{"formula": "Sc16RuAl47", "sg": "I4/mmm", "case": "(101) facet", "xc": "r2SCAN", "specific surface energy [J/m2]": 1.4}
{"formula": "tetragonal zircon bismuth vanadium tetraoxide", "case": "Vac_O[0] center", "xc": "r2SCAN", "net moment change per monovacancy (ΔM_vac) [Bohr magnetons]": 0.00}
{"formula": "LaHf2Ir2", "sg": "I4/mmm", "xc": "r2SCAN", "net spin moment [Bohr magnetons per atom]": 0.0}
{"formula": "spinel Ni2CoO4", "sg": "Fd-3m", "xc": "r2SCAN", "formation enthalpy [eV per atom]": -1.2}
{"formula": "Hf3AlN", "sg": "Cmcm", "case": "temperature: 1200", "xc": "PET-MAD", "thermal expansion anisotropy (α_max − α_min along the cell axes) from 300 K to 1200 K in MD with a universal potential [ppm/°C]": 1.9}
{"formula": "ScVO4 (scandium orthovanadate)", "sg": "P2/c", "xc": "HSE06", "net spin moment [Bohr magnetons per atom]": 0.0}
{"formula": "KNa2Bi", "sg": "Fm-3m", "xc": "r2SCAN", "crystallographic density Dx [g/cm3]": 4.02, "E_hull (compound itself excluded from the hull) [meV atom⁻¹]": -7, "cohesive energy [eV per atom]": 1.85}
{"formula": "Rb2Pb2Se3", "sg": "P21/c", "xc": "r²SCAN+rVV10", "net spin moment [Bohr magnetons per atom]": 0.0}